First-principles data

compound	case	method	remark	d_min(N-Ta) at the N solute [Å]	d_min(N-Si) at the N solute [Å]	d_min(N-Mo) at the N solute [Å]	N solute charge from Bader analysis [e]	Voronoi volume of the N solute [Å3]
interstitial N at the coincidence interface of tetragonal MoSi2(110) with Ta-terminated WC-type TaN(0001)	most stable site, one solute atom per 0.71 nm², matched at 4:9 surface cells, rotated by 0.1°, TaN strained by 2.8% and 2.5%	r²SCAN	an idealized interface, with no sites tried inside the TaN	2.04	2.05	2.11	-1.75	10.2